DFT results

Crystal & Case & Functional & Remark & Result \\
\hline
α-In$_2$Se$_3$-type Al$_2$S$_2$Se monolayer ordered S-Al-S-Al-Se upward & top-tetrahedral reversed form strained to the lattice of the bottom-tetrahedral polar form & GGA-PBEsol & not checked against measurements & valence band maximum relative to the vacuum above -5.194 eV; conduction band minimum relative to the vacuum above -2.899 eV \\
bilayer of GaSe-type Ga2SSe (S-Ga-Ga-Se from the bottom) on PtSe2 in AbC AccA stacking & stacking order: bottom → top, anions: uppercase, in-plane lattices: strained to match & rev-vdW-DF2 & not checked against measurements & valence band maximum relative to the vacuum above -5.352 eV; conduction band minimum relative to the vacuum above -4.117 eV \\
an antiparallel bilayer of H-WTe2 on HfS2 in AbC BaB stacking & sites lettered from the bottom, anions in capitals, strained to a common lattice & optB86b-vdW & not checked against measurements; rough, as the gap is nearly or fully closed & valence band maximum relative to the vacuum above -4.901 eV; conduction band minimum relative to the vacuum above -4.948 eV \\
bilayer of GaSe-type GaInS2 (S-In-Ga-S from the bottom) on GaSe in AbbA CbbC stacking & stacking order: bottom → top, anions: uppercase, in-plane lattices: strained to match & optB86b-vdW & not checked against measurements & valence band maximum relative to the vacuum above -5.596 eV; conduction band minimum relative to the vacuum above -4.500 eV \\
antiparallel two-layer stack with SnSe$_2$ below, MgBr$_2$ above and atomic planes ordered AbC AcB from the bottom up & stacking order: bottom → top, anions: uppercase, in-plane lattices: strained to match & r²SCAN+rVV10 & not checked against measurements & valence band maximum relative to the vacuum above (at 0.25 of the way from Γ to M) -6.231 eV; share of the valence band maximum on layer 1 from the bottom 100 %; share of the valence band maximum on layer 2 from the bottom 0.00 %; conduction band minimum relative to the vacuum above (at M) -5.115 eV; share of the conduction band minimum on layer 1 from the bottom 99 %; share of the conduction band minimum on layer 2 from the bottom 1 % \\
an antiparallel bilayer of GaSe-type AlSe on HfSe2 in AbC BaaB stacking & sites lettered from the bottom, anions in capitals, strained to a common lattice & rev-vdW-DF2 with spin-orbit coupling & not checked against measurements & valence band maximum relative to the vacuum above (at Γ) -5.503 eV; share of the valence band maximum on layer 1 from the bottom 100 %; share of the valence band maximum on layer 2 from the bottom 0.00 %; conduction band minimum relative to the vacuum above (at M) -5.168 eV; share of the conduction band minimum on layer 1 from the bottom 100 %; share of the conduction band minimum on layer 2 from the bottom 0.00 % \\
a bilayer of GaSe-type Ga2SSe (S-Ga-Ga-Se from the bottom) on SnS2 in AbC AccA stacking & sites lettered from the bottom, anions in capitals, strained to a common lattice & r²SCAN+rVV10 & not checked against measurements & valence band maximum relative to the vacuum above (at 0.21 of the way from Γ to K) -6.086 eV; share of the valence band maximum on layer 1 from the bottom 8 %; share of the valence band maximum on layer 2 from the bottom 92 %; conduction band minimum relative to the vacuum above (at M) -4.924 eV; share of the conduction band minimum on layer 1 from the bottom 98 %; share of the conduction band minimum on layer 2 from the bottom 2 % \\
CuInP$_2$S$_6$-type AgSbP$_2$Se$_6$ monolayer & relaxed from a polar start, dipole pointing down & r²SCAN+rVV10 & not checked against measurements; it has no polar well & valence band maximum relative to the vacuum above (at 0.44 of the way from Γ to K) -5.612 eV; conduction band minimum relative to the vacuum above (at K) -4.014 eV \\